Computed values

- Ba3Co2RuO9 [Cm]: r2SCAN+U mean electron mass 33.00 electron masses
- Ir4 Mg1 Ti1 Zn2 [P4/mmm, tetragonal]: r2SCAN meta-GGA unscreened plasma energy of free electrons 5.58 eV, lowest plasmon 16.97 eV, sunlight absorbed by an opaque piece 43 %, daylight through a 10 nm film 19 %, width of hyperbolic range 0.00 eV, mean interband ε2 from 800 to 2500 nm 22
- Ca1 N6 Ta4 [Cmcm, orthorhombic]: r2SCAN meta-GGA resistivity times mean free path along worst axis 223 ×10⁻¹⁶ Ω m²
- Y5In4 [P63/mcm]: r2SCAN meta-GGA log moment slope with log volume 0.90, hydrostatic bulk modulus 57.6 GPa
- BaNp(PO4)2 [C2/c]: r2SCAN shifted to the HSE06 gap refractive index at 589 nm (nearly perpendicular to the bc plane) 1.77, refractive index at 589 nm (at 5° from c) 1.80, refractive index at 589 nm (along b) 1.81
- Ag1 Si1 Y2 [Amm2, orthorhombic]: r2SCAN meta-GGA energy of formation -0.58 eV per atom
- P1 Rh12 Sc4 [Im-3m, cubic]: r2SCAN meta-GGA nearest neighbours (Rh–P) 2.19 Å, nearest neighbours (Rh–Rh) 2.69 Å, nearest neighbours (Sc–Rh) 2.82 Å
- Er1 Fe4 Ge2 [P4_2/mnm, tetragonal]: r2SCAN meta-GGA states at the Fermi level per eV per atom of its element (Er 5d) 0.36, states at the Fermi level per eV per atom of its element (Fe 3d) 0.55, states at the Fermi level per eV per atom of its element (Ge 4s) 0.020, states at the Fermi level per eV per atom of its element (Ge 4p) 0.31